Within r²SCAN, the (0001) Al1 La2 Pt6 surface (R$\bar{3}$m) is found to have an adsorption energy of the undissociated H$_{2}$S molecule with the r²SCAN meta-GGA of -0.92 eV. Within r²SCAN, the (0001) D019 Ni$_{3}$In surface is found to have an adsorption energy of the undissociated H$_{2}$S molecule with the r²SCAN meta-GGA of -0.85 eV. The (112) surface of TmPdGa5 (P4/mmm) was studied in r²SCAN, where its adsorption energy of the undissociated H$_{2}$S molecule with the r²SCAN meta-GGA equals -0.63 eV. Within r²SCAN, the (110) surface of potarite (PdHg) (P4/mmm) is found to have an adsorption energy of the undissociated H$_{2}$S molecule with the r²SCAN meta-GGA of -0.43 eV. Within r²SCAN, the (001) La5 Pd2 Sb1 surface (I4/mcm) is found to have an adsorption energy of the undissociated H$_{2}$S molecule with the r²SCAN meta-GGA of -0.70 eV. Within r²SCAN, the (11$\bar{2}$1) Ca1 Pb1 Pd1 surface (P$\bar{6}$2m) is found to have an adsorption energy of the undissociated H$_{2}$S molecule with the r²SCAN meta-GGA of -0.57 eV. the (112) Ca3 P4 Pd4 surface (Pmmm) was studied in r²SCAN, where its adsorption energy of the undissociated H$_{2}$S molecule with the r²SCAN meta-GGA equals -0.66 eV. the (001) Hf3 P3 Pd4 surface (Pnma) was studied in r²SCAN, where its adsorption energy of the undissociated H$_{2}$S molecule with the r²SCAN meta-GGA equals -1.06 eV. Within r²SCAN, the (100) surface of PdGa (P213) is found to have an adsorption energy of the undissociated H$_{2}$S molecule with the r²SCAN meta-GGA of -0.52 eV. Within r²SCAN, the (001) Ge1 Pd5 Sc1 surface (P4/mmm) is found to have an adsorption energy of the undissociated H$_{2}$S molecule with the r²SCAN meta-GGA of -0.34 eV. Within r²SCAN, the (11$\bar{2}$1) Pd2 Sr1 Zn3 surface (P6/mmm) is found to have an adsorption energy of the undissociated H$_{2}$S molecule with the r²SCAN meta-GGA of -0.56 eV. the (110) Hf1 Pd8 surface (I4/mmm) was studied in r²SCAN, where its adsorption energy of the undissociated H$_{2}$S molecule with the r²SCAN meta-GGA equals -0.81 eV.